Simulation summary

rev-vdW-DF2 run on trigonal WMo3Se3Te5 (P3m1, no. 156), bismuth-on-tellurium substitution (Bi(Te)) (site 1 of 5), 1/15 substitution finished: lattice parameter a = 3.433 Å, unit cell dimension c = 27.58 Å, mean dopant-site bond length (CN = 3) = 2.901 Å, change in cell volume per atom = 0.005 %